First-principles data

Compound  Symmetry  Case  Method  Remark  Energy of substitution [eV]
ZrNiCuAl  F-43m  Fe_Cu, 1/8 substitution  r²SCAN  doubtful  0.5
Pd6SnTe2  P31m  Se substituting for Te, 1 in 12  HSE06  -  0.3